Computed values

Task: estimate the ωB97X-D3(BJ) result for gaseous (CF3)2C=CH2 (name: hexafluoroisobutene).
Answer: net Hirshfeld charge on the CH2 fragment 0.11 e, Hirshfeld charge of the least positive C atom among those carrying no H -0.11 e, highest Hirshfeld net atomic charge on one carbon with no bonded hydrogen neighbours 0.21 e and Hirshfeld charge q(F) per atom -0.08 e

Task: estimate the ωB97X-D3(BJ) result for gaseous CF2=CFCH=CH2⁻ (doublet, anion of: 1,1,2-trifluoro-1,3-butadiene).
Answer: net Hirshfeld charge on the CH2 fragment -0.25 e, net Hirshfeld charge on the CH fragment -0.12 e, Hirshfeld charge on each C atom that bears no H -0.10 e, least positive Hirshfeld partial charge among the fluorine atoms -0.17 e, max. Hirshfeld charge on one F atom -0.12 e and Hirshfeld spin population of the CH2 fragment 0.31

Q: What does ωB97X-D3(BJ) give for gaseous CF2=CFCH=CH2⁺ (doublet, cation of: 1,1,2-trifluoro-1,3-butadiene)?
A: The net Hirshfeld charge on the CH2 fragment is 0.32 e, the net Hirshfeld charge on the CH fragment is 0.10 e, the Hirshfeld charge of the least positive C atom among those carrying no H is 0.12 e, the highest Hirshfeld net atomic charge on one carbon with no bonded hydrogen neighbours is 0.30 e, the least positive Hirshfeld partial charge among the fluorine atoms is 0.03 e and the max. Hirshfeld charge on one F atom is 0.07 e.

Task: estimate the ωB97X-D3(BJ) result for gaseous (CF3)2C=CH2⁺ (doublet, cation of: hexafluoroisobutene).
Answer: net Hirshfeld charge on the CH2 fragment 0.49 e, Hirshfeld charge of the least positive C atom among those carrying no H 0.09 e, highest Hirshfeld net atomic charge on one carbon with no bonded hydrogen neighbours 0.25 e, least positive Hirshfeld partial charge among the fluorine atoms -0.02 e, max. Hirshfeld charge on one F atom -0.01 e and Hirshfeld spin population of the CH2 fragment 0.47

Task: estimate the ωB97X-D3(BJ) result for gaseous CH2NHMe⁺ (singlet, cation of: methylaminomethyl radical).
Answer: net Hirshfeld charge on the CH2 fragment 0.46 e, net Hirshfeld charge on the NH fragment 0.24 e and net Hirshfeld charge on the CH3 fragment 0.31 e

Task: estimate the ωB97X-D3(BJ) result for gaseous C2H3Cl (name: chloroethylene).
Answer: net Hirshfeld charge on the CH2 fragment 0.02 e, net Hirshfeld charge on the CH fragment 0.01 e and Hirshfeld charge q(Cl) -0.03 e

Q: What does ωB97X-D3(BJ) give for gaseous C2H3F (name: fluoroethylene)?
A: The net Hirshfeld charge on the CH2 fragment is 0.00 e, the net Hirshfeld charge on the CH fragment is 0.09 e and the Hirshfeld charge q(F) is -0.09 e.